Computed values

compound; symmetry; system; theory; remark; maximum zone-center phonon frequency (no LO-TO splitting) [1/cm]
ordered LaAl₀.₅Ga₀.₅; Amm2, No. 38; -; HSE06 hybrid DFT; without LO-TO splitting; 272
Zn4S2SeTe; I-42m; -; DFT (PBEsol); without LO-TO splitting; 294
Fe4Ag5; I4/mmm; -; EAM (force field); without LO-TO splitting; 225
K2SiGeH6; Pm; -; DFT (PBEsol); without LO-TO splitting; 1848
Mg3CdO4; Pmmm; -0.75% uniaxial strain along [100]; r2SCAN meta-GGA; without LO-TO splitting; 595
alpha-ThSi2-type LaGe₂; I4₁/amd, No. 141; -; PET-MAD-S 1.6 (machine-learned potential); without LO-TO splitting; 201
MnNbVO₆; P1, No. 1; -; SevenNet-l3i5 (machine-learned potential); without LO-TO splitting; 906
BeCd₂O₃; Imm2, No. 44; -; DFT (PBEsol); without LO-TO splitting; 748
MoPt4; I4/m; +0.5% biaxial strain in the (001) plane; HSE06 hybrid DFT; without LO-TO splitting; 175
Ba3SrGe2S8; Pm; -; r2SCAN meta-GGA; without LO-TO splitting; 410
Zn₃S₂Te; I4̄m2, No. 119; -; Stillinger-Weber (force field); without LO-TO splitting; 442
Pb₂TeCl₂; R3̄m, No. 166; -; optB88-vdW; without LO-TO splitting; 168